{"formula": "EuGe", "sg": "#63", "xc": "r²SCAN", "worst-axis resistivity scaling figure of merit ρ0 × λ [×10⁻¹⁶ Ω m²]": 37.2, "transport spin polarization [%]": 18}
{"formula": "Cr2Ni3Pt3", "sg": "#47", "xc": "r²SCAN", "bulk elastic modulus [GPa]": 200}
{"formula": "Ba2Zn4Ge3Si", "sg": "P-4m2", "xc": "r²SCAN", "bulk elastic modulus [GPa]": 62}
{"formula": "Ag2MnGeS4", "sg": "#82", "xc": "r²SCAN", "C16 [GPa]": 0.0}
{"formula": "CoPtIrO6", "sg": "#163", "xc": "r2SCAN+U", "mean atomic volume [Å³/atom]": 11}
{"formula": "C8H10CoN4O6S2", "sg": "#2", "xc": "r2SCAN+rVV10", "NN Co–O separation [angstrom]": 2.00}
{"formula": "CaAu2Ge2", "sg": "#139", "xc": "r²SCAN", "gold 5d occupation number per atom": 9.7, "occupied Au 5d band center relative to the Fermi level [eV]": -5.14, "germanium 4s occupation number per atom": 1.6, "occupied Ge 4s band center relative to the Fermi level [eV]": -9.01, "germanium 4p occupation number per atom": 3.3, "occupied Ge 4p band center relative to the Fermi level [eV]": -3.62}
{"formula": "C13H9N7O8S2Zn", "sg": "#15", "xc": "r2SCAN+rVV10", "Vzz(Zn) [×10²¹ V/m²]": 5.61, "quadrupole asymmetry parameter for zinc": 0.86, "magnitude of the Zn quadrupole coupling constant [MHz]": 16.6, "Zn NQR frequency ν_NQR (highest line) [MHz]": 4.48, "Vzz(S) [×10²¹ V/m²]": 17.1, "quadrupole asymmetry parameter for sulfur": 0.57}
{"formula": "BaWF6", "sg": "#12", "xc": "r2SCAN+U", "barium 5p occupation number per atom": 6.0, "normalized first moment of the occupied Ba 5p projected density of states about the VBM [eV]": -11.62, "tungsten 5d occupation number per atom": 3.3, "normalized first moment of the occupied W 5d projected density of states about the VBM [eV]": -3.92, "fluorine 2p occupation number per atom": 5.6, "normalized first moment of the occupied F 2p projected density of states about the VBM [eV]": -4.86}
{"formula": "Ba2RhIr3O12", "sg": "C2", "xc": "r²SCAN", "mean atomic volume [Å³/atom]": 14}
{"formula": "DyY2In3Te6", "sg": "#12", "xc": "r2SCAN+rVV10", "remark": "4f levels left out", "calculated band gap [eV]": 0.0}
{"formula": "Ba5Bi4", "sg": "Cmce", "xc": "r2SCAN+rVV10", "mean Bader atomic volume of barium [Å³]": 31.8, "mean Bader atomic volume of bismuth [Å³]": 56.1}
{"formula": "KLiNpBr5", "sg": "#15", "xc": "r2SCAN+rVV10", "hull distance [meV atom⁻¹]": 73, "E_coh per atom [eV per atom]": 3.71, "ρ [g/cc]": 4.16, "DFT+SOC formation energy [eV per atom]": -1.819}
{"formula": "WMoSe3S", "sg": "#187", "xc": "r2SCAN+rVV10", "magnitude of the S quadrupole coupling constant [MHz]": 9.31, "S NQR frequency ν_NQR (highest line) [MHz]": 4.66}
{"formula": "BaPuN2", "sg": "#194", "xc": "r²SCAN", "magnetic moment per atom [μB/atom]": 1.0}
{"formula": "HfPd8", "sg": "#139", "xc": "r²SCAN", "absorptive part of the interband relative permittivity at 3 eV": 17, "absorptive part of the interband relative permittivity at 5 eV": 6.2}